Q: What does GAM give for Sn₂GeZnO₄ (space group Pm, no. 6) (remark: doubtful: it includes the strain energy of another functional's geometry)?
A: The formation energy is -1.1 eV per atom.

Q: What does DFT-LDA give for PdAu₆In₂ (space group C2/m, no. 12) (remark: doubtful: it includes the strain energy of another functional's geometry)?
A: The formation energy is -0.2 eV per atom.

Q: What does BEEF-vdW give for FePtAl (space group P6₃/mmc, no. 194)?
A: The formation energy is -0.5 eV per atom.

Q: What does DFT (PBEsol) give for NaBeAs (space group P4/nmm)?
A: The formation energy is -0.4 eV per atom.

Q: What does vdW-DF-cx give for Ta3SnSi (space group Cmmm) (remark: doubtful: it includes the strain energy of another functional's geometry)?
A: The formation energy is -0.2 eV per atom.

Task: estimate the vdW-DF result for Y3NbO7 (space group Pnma) (remark: doubtful: it includes the strain energy of another functional's geometry).
Answer: formation energy -3.6 eV per atom

Q: What does WC give for SrZn₂InGe (space group I4mm, no. 107) (remark: doubtful: it includes the strain energy of another functional's geometry)?
A: The formation energy is -0.3 eV per atom.

Q: What does r2SCAN meta-GGA give for InGaSe₂ (space group Imma, no. 74)?
A: The formation energy is -0.5 eV per atom.